Calculated properties

Q: What does DFT-PBEsol give for HfSnO₄ (hafnium tin oxide) (space group Cmmm) (remark: without LO-TO splitting)?
A: The highest zone-center phonon frequency is 762 cm-1.